GFN1-xTB (tight binding) predicts that Ga2AlPAs2 in P3m1 has a volume of 23 A^3/atom.
PBE+D3(BJ) predicts that rhombohedral AsBBiIn in #160 has a lowest zone-centre optic mode frequency (negative when imaginary) of 47.22 cm⁻¹.